Simulation summary

amorphous In-Ga-Zn oxide (In:Ga:Zn = 1:1:4), O atom (bonded to 1 Ga and 3 Zn; 3.00 Å from the defect) at an O vacancy holding one H (charge -1; as H on metal; the missing O was bonded to 2 Ga and 1 Zn; nearest metals Ga at 1.8 Å, Zn at 1.9 Å, Ga at 2.7 Å, Ga at 3.1 Å and Ga at 3.4 Å) / HSE06 on r2SCAN geometries (remark: such values missed their lab check; a learned potential made the glass; it may ionize in a larger cell; metals trap two of the electrons, and in HSE06 such forms are almost never as stable as charge +1) / ¹⁷O quadrupole coupling C_Q (eQV_zz/h): -2.44 MHz
hydroxylated monoclinic HfO2(-111), with 2.3 terminal OH and 2.3 bridging OH per nm², N atom (in FN; bonded to F, and to O of the surface) of reacted NF3 (split into FN (on O) and 2 × F (on Hf)), coverage 0.76 per nm² / r2SCAN+rVV10 (remark: other products may be lower) / nitrogen–fluorine bond length: 1.47 Å / d(N–O_surf): 1.15 Å / z − z(top heavy atom of the adsorbate-free surface): 1.3 Å
amorphous InGaZnO4 of low density (4.75 g/cm³), O atom (bonded to 2 In and 1 Ga; 3.16 Å from the defect) at an O vacancy (charge +2; the missing O was bonded to 2 In and 1 Zn; nearest metals In at 2.5 Å, Zn at 2.6 Å, In at 2.7 Å, Ga at 3.3 Å and Ga at 3.6 Å) / LAK on r2SCAN geometries (remark: such values missed their lab check; a learned potential made the glass; the structure isn't a minimum in HSE06; includes a lasting rearrangement of the glass) / ¹⁷O quadrupole coupling C_Q (eQV_zz/h): 4.82 MHz
amorphous In-Ga-Zn oxide (In:Ga:Zn = 1:3:2), Zn atom (bonded to 4 O; 3.51 Å from the defect) at interstitial H (charge +1; as a hydroxyl; nearest metals Ga at 2.5 Å, Ga at 2.6 Å, In at 2.9 Å, In at 3.3 Å and Zn at 3.5 Å) / LAK on r2SCAN geometries (remark: such values missed their lab check; a learned potential made the glass) / ⁶⁷Zn quadrupole coupling C_Q (eQV_zz/h): 35.0 MHz
Ge [#227], Ag interstitial at the (111) intrinsic stacking fault, net charge +1, measured from its minimum-energy position in the bulk / r2SCAN (VASP) (remark: not checked against measurements) / E_site at d = 0.1 Å from the fault center (next to 6 Ge): 0.075 eV / E_site at d = 1.6 Å from the fault center (next to 6 Ge): -0.260 eV / E_site at d = 4.5 Å from the fault center (next to 4 Ge): -0.023 eV / E_site at d = 5.3 Å from the fault center (next to 4 Ge): -0.014 eV / E_site at d = 11.1 Å from the fault center (next to 4 Ge): 0.001 eV
OH-terminated amorphous Al2O3 (7.2 OH nm⁻²), reaction O-H* + RuCpEt(CO)2 → O-RuEt(CO)2* + CpH (RuCpEt(CO)2 = dicarbonyl(cyclopentadienyl)(ethyl)ruthenium), 1.11 nm² of surface per supercell / optB88-vdW//r2SCAN+rVV10 (remark: r2SCAN+rVV10 missed its lab check on barriers; a higher saddle may lie on the way; includes a surface proton's move; one patch of a glass that a learned potential made; the slab has a lower form) / ΔE‡ (from the adsorbed state): 1.16 eV
gas-phase dissociation Zn(vinyl)2 → Zn(vinyl) + C2H3 / r2SCAN-D4//ωB97X-D3(BJ) (remark: not checked against measurements) / BDE at 0 K: 3.27 eV
Si0.5Ge0.5(100)-(2×1), with one Cl on each dimer atom, etch step (*Si)SiCl3 → *SiCl + SiCl2(g) (SiCl2 leaving; once the site has reacted with 2 HCl), 1.22 nm² cell / transition-state theory on r2SCAN+rVV10 (remark: this method missed its lab check on barriers; includes the strain of a crowded layer; one random arrangement of the alloy) / lg(k/s⁻¹) for passage over the barrier at 25 °C: -14.5 / lg(k/s⁻¹) for passage over the barrier at 250 °C: -2.6 / lg(k/s⁻¹) for passage over the barrier at 600 °C: 3.7
amorphous In-Ga oxide (In:Ga = 1:2), O atom (bonded to 1 In and 2 Ga; 3.26 Å from the defect) at interstitial H (charge +1; as a hydroxyl; nearest metals Ga at 2.5 Å, Ga at 2.6 Å, In at 2.7 Å, Ga at 2.7 Å and In at 2.9 Å) / LAK on r2SCAN geometries (remark: such values missed their lab check; a learned potential made the glass; includes a lasting rearrangement of the glass) / ¹⁷O quadrupole coupling C_Q (eQV_zz/h): 2.89 MHz
gas-phase reaction ZnHEt → Zn + C2H6 / ωB97M(2)//PBE0-D3(BJ) (remark: not checked against measurements) / reaction enthalpy ΔHr at T = 298 K: -44.6 kJ mol⁻¹
XeF2 on hydroxylated hexagonal La2O3(0001) at 10.0 OH nm⁻², associative (non-dissociative) adsorption at 0.83 nm⁻² / RPBE-D3//r2SCAN+rVV10 (remark: not checked against measurements; one of several forms of this termination; the surface is metastable, as it has a lower form; at best metastable, as a reacted form is lower in r2SCAN+rVV10) / energy of adsorption, negative when adsorption is favorable: -0.40 eV
SiFI3–MoSi2(110) adsorption system (tetragonal substrate, molybdenum/silicon surface termination) / rev-vdW-DF2 (remark: this method missed its lab check on binding energies) / harmonic-oscillator adsorption free energy at 10 Pa, 200 °C: -1.77 eV / harmonic-oscillator adsorption free energy at 10 Pa, 300 °C: -1.49 eV / harmonic-oscillator adsorption free energy at 10 Pa, 400 °C: -1.22 eV
Cl interstitial in amorphous In-Ga-Zn-O (In:Ga:Zn = 5:1:3), averaged over sites, EF = CBM, ½Cl2 reference / DFT-HSE06 (remark: a learned potential made the glass; not checked against measurements) / formation energy in charge state -1: -0.35 eV
gaseous ZnMe(OSiH3), name: methyl(siloxo)zinc / r2SCAN-D4//ωB97X-D3(BJ) (remark: not checked against measurements) / vertical ionisation energy (VIE): 9.84 eV / adiabatic IE: 9.61 eV / EA (adiabatic): 0.21 eV / first VDE of the corresponding monoanion: 1.23 eV
NbSi2 [#180], free-standing wire, 0.84 nm across and running along [2-1-10],, 18-atom Nb6Si12 repeat unit / PBEsol on rescaled r2SCAN geometries (remark: not checked against measurements; partly reconstructed from the ideal cut) / per-atom excess energy E_exc vs. bulk (0 K): 0.971 eV/atom / excess energy per unit nominal surface area at 0 K: 2.24 J/m²
Al-doped tetragonal (P42/nmc) HfO2 with Al on 6.25% of cation sites and compensating vacancies on 1.56% of O sites, polar-phase (001) in-plane lattice, ε∥ = 0%, this phase in its lowest-energy epitaxial orientation, single quasirandom Hf30Al2O63 supercell / r2SCAN+rVV10 (remark: the tetragonal cell is distorted, and is tetragonal only on average) / average effective coordination number of Al: 4.0 / average length of bonds to Al: 1.792 Å / average effective coordination number of Hf: 6.5 / average length of bonds to Hf: 2.124 Å / average effective coordination number of O: 3.1 / average length of bonds to O: 2.097 Å
the gas-phase silylation Pt(CH2CHCH2)2 + SiH4 → Pt(CH2CHCH2)(SiH3) + CH3CHCH2 / CCSD(T)//ωB97X-D3(BJ) (remark: not checked against measurements; the saddle lies below the separated products; part of the path wasn't followed, so the barrier may be higher; its basis overbinds saddles with such heavy atoms, so the barrier is probably too low) / enthalpy of activation at 298 K (singlet pathway, from separated reactants): 41.0 kJ mol⁻¹
a free-standing (-111) film of 5 cation layers cut from monoclinic (P21/c) ZrO2, with 1 × (O replaced by 2 Cl) on each face per 44 Å² cell / r2SCAN+rVV10 (remark: not checked against measurements; the k-mesh can miss a band edge) / ionisation energy (mean of both faces): 7.59 eV / EA (average of both surfaces): 3.85 eV / calculated electronic band gap (counting any surface states): 3.73 eV
HfSiO4 [#141], H at an interstitial site paired with antisite Si on the Hf sublattice, charge +1, C1 symmetry, local vibrational mode: the 2nd highest of 3, a bend or wag of H across its bond to O / DFT-r2SCAN / harmonic frequency: 1226 cm^-1 / harmonic frequency ω with an O atom 1.00 Å away from the defect's H labeled as ¹⁸O instead of ¹⁶O: 1223 cm^-1
V_O near the a-La2O3/a-SiO2 interface, 1.8 Å into the amorphous La2O3 from interface 1, total charge +1, reaction: H in the O vacancy → the vacancy + H on a nearby anion / DFT-HSE06 (remark: one path at one site in one model; not checked against measurements) / activation energy of the forward reaction: 2.49 eV / activation energy for the reverse reaction, Ea,r: 0.42 eV / energy of reaction (final minus initial state): 2.07 eV
CH3 on Cp-precovered Mo(110) (2.3 Cp/nm²), slab area 1.75 × 10⁻¹⁴ cm² per cell / RPBE//rev-vdW-DF2 (remark: the same calculation in rev-vdW-DF2 missed its lab check on clean surfaces) / Ead (negative = bound): -1.78 eV
gaseous Ir(OAc)3, name: tris(acetato)iridium / ωB97X-D3(BJ) / E_ZPE: 4.300 eV
Pca2_1 ZrO2:Sc with 6.25% Sc on the cation sublattice and 1.56% compensating plus 3.12% uncompensated V_O on the O sublattice, fully relaxed, one Zr30Sc2O61 special quasirandom structure (SQS), single-domain, x_1 along the long axis and x_3 along P, with P referenced to fluorite / DFT (LDA) (remark: not checked against measurements) / elastic stiffness C44: 77 GPa / elastic stiffness C55: 84 GPa / elastic stiffness C66: 112 GPa
4H-SiC, As incorporated on the C sublattice, 4H phase, 1×10²⁰ cm⁻³ defects on C h sites, charge state +1, without free-carrier scattering / PBEsol (partly with r2SCAN force constants) + T-matrix and Boltzmann transport (remark: the same calculation in r2SCAN missed its lab check on dopants that give free carriers; the defect's scattering is probably a little low) / average inverse relaxation time for phonon-defect scattering at 2 THz (force-constant change ΔK only): 0.057 ns⁻¹ / average inverse relaxation time for phonon-defect scattering at 3 THz (force-constant change ΔK only): 0.31 ns⁻¹ / average inverse relaxation time for phonon-defect scattering at 4 THz (force-constant change ΔK only): 1.1 ns⁻¹ / average inverse relaxation time for phonon-defect scattering at 6 THz (force-constant change ΔK only): 9.8 ns⁻¹ / average inverse relaxation time for phonon-defect scattering at 8 THz (force-constant change ΔK only): 110 ns⁻¹ / average inverse relaxation time for phonon-defect scattering at 12 THz (force-constant change ΔK only): 52 ns⁻¹